crystal & symmetry & theory & E_f [eV/atom] \\
\hline
ZrScN & P-6m2, #187 & PET-MAD-S 1.6 (machine-learned potential) & -1.39 \\
Ga4Au3PdBa2 & P-4m2, #115 & PBEsol & -0.63 \\
La3Rh4Si4 & Immm & BEEF-vdW & -1.01 \\
PtLaBa & P4/nmm, #129 & BLYP & -0.90 \\